Simulation summary

LaScO (P4/nmm) by r2SCAN -> elastic constant C33 92.94 GPa, elastic constant C44 12.11 GPa, polycrystalline Poisson's ratio ν (Hill average) 0.317, aggregate compressional wave velocity VP 4.414 km s⁻¹, polycrystalline transverse sound velocity 2.286 km s⁻¹, Debye temperature from elastic wave velocities 259.1 K
Nb3W2 (I4/mmm) by r2SCAN -> elastic constant C33 339.4 GPa, elastic constant C44 37.41 GPa, polycrystalline Poisson's ratio ν (Hill average) 0.388, aggregate compressional wave velocity VP 4.846 km s⁻¹, polycrystalline transverse sound velocity 2.071 km s⁻¹, Debye temperature from elastic wave velocities 270.8 K
Cr4Zn2CO (P-3m1) by PBEsol (remark: not the ground state; doubtful) -> elastic constant C33 356.3 GPa, elastic constant C44 125.9 GPa, polycrystalline Poisson's ratio ν (Hill average) 0.258, aggregate compressional wave velocity VP 6.954 km s⁻¹, polycrystalline transverse sound velocity 3.973 km s⁻¹, Debye temperature from elastic wave velocities 600.5 K
ThOI2 (R3m) by rev-vdW-DF2 -> elastic constant C33 34.51 GPa, elastic constant C44 7.52 GPa, polycrystalline Poisson's ratio ν (Hill average) 0.293
SbCl3 (antimony trichloride) (P-31m) by rVV10 -> elastic constant C33 18.89 GPa, elastic constant C44 4.30 GPa, polycrystalline Poisson's ratio ν (Hill average) 0.307
Eu4PdCuZn2 (P-6m2) by rVV10 -> elastic constant C33 26.15 GPa, elastic constant C44 12.70 GPa, largest atomic spin magnetic moment 6.917 μ_B, polycrystalline Poisson's ratio ν (Hill average) 0.315, aggregate compressional wave velocity VP 2.539 km s⁻¹, polycrystalline transverse sound velocity 1.321 km s⁻¹
Y2Co3RuGe4 (P-4m2) by r2SCAN -> elastic constant C33 218.2 GPa, elastic constant C44 74.64 GPa, largest atomic spin magnetic moment 0.712 μ_B, polycrystalline Poisson's ratio ν (Hill average) 0.274, aggregate compressional wave velocity VP 5.501 km s⁻¹, polycrystalline transverse sound velocity 3.070 km s⁻¹
Ta2W3Mo2 (R-3m) by PBEsol -> elastic constant C33 410.2 GPa, elastic constant C44 138.8 GPa, polycrystalline Poisson's ratio ν (Hill average) 0.306, aggregate compressional wave velocity VP 5.220 km s⁻¹, polycrystalline transverse sound velocity 2.760 km s⁻¹, Debye temperature from elastic wave velocities 364.4 K
TiGeO4 (I-4m2) by AM05 -> elastic constant C33 251.5 GPa, elastic constant C44 56.66 GPa, polycrystalline Poisson's ratio ν (Hill average) 0.341, aggregate compressional wave velocity VP 7.927 km s⁻¹, polycrystalline transverse sound velocity 3.897 km s⁻¹, Debye temperature from elastic wave velocities 582.1 K
Ru6HfGe4 (P-6m2) by r2SCAN -> elastic constant C33 301.6 GPa, elastic constant C44 100.5 GPa, polycrystalline Poisson's ratio ν (Hill average) 0.342, aggregate compressional wave velocity VP 5.535 km s⁻¹, polycrystalline transverse sound velocity 2.713 km s⁻¹, Debye temperature from elastic wave velocities 367.6 K
SiSe2 (P-3m1) by rVV10 -> elastic constant C33 36.02 GPa, elastic constant C44 9.31 GPa, polycrystalline Poisson's ratio ν (Hill average) 0.247
Al5PtNi2 (I4/mmm) by PBEsol -> elastic constant C33 192.4 GPa, elastic constant C44 71.21 GPa, polycrystalline Poisson's ratio ν (Hill average) 0.318, aggregate compressional wave velocity VP 5.854 km s⁻¹, polycrystalline transverse sound velocity 3.022 km s⁻¹, Debye temperature from elastic wave velocities 425.7 K
RuPt3Al4 (P4/mmm) by HSE12s -> elastic constant C33 273.9 GPa, elastic constant C44 97.20 GPa, polycrystalline Poisson's ratio ν (Hill average) 0.317, aggregate compressional wave velocity VP 5.304 km s⁻¹, polycrystalline transverse sound velocity 2.743 km s⁻¹, Debye temperature from elastic wave velocities 380.6 K
CaInAsSe (R3m) by r2SCAN -> elastic constant C33 77.11 GPa, elastic constant C44 0.76 GPa, polycrystalline Poisson's ratio ν (Hill average) 0.425
PbGe7 (P-4m2) by PBEsol -> elastic constant C33 92.81 GPa, elastic constant C44 41.37 GPa, polycrystalline Poisson's ratio ν (Hill average) 0.259, aggregate compressional wave velocity VP 4.194 km s⁻¹, polycrystalline transverse sound velocity 2.393 km s⁻¹, Debye temperature from elastic wave velocities 271.0 K
Ga4SiC4 (P6_3mc) by PBEsol -> elastic constant C33 292.2 GPa, elastic constant C44 98.75 GPa, polycrystalline Poisson's ratio ν (Hill average) 0.207, aggregate compressional wave velocity VP 7.514 km s⁻¹, polycrystalline transverse sound velocity 4.568 km s⁻¹, Debye temperature from elastic wave velocities 659.5 K